Task: estimate the PBEsol result for the (100) surface of BaMgY2O5 [Immm] (5.6 Å film).
Answer: electron affinity 1.81 eV

Q: What does HSE06 give for the (110) facet of tetragonal AgBiF4 [I41md] (film thickness 10.8 Å)?
A: The electron affinity is 3.20 eV.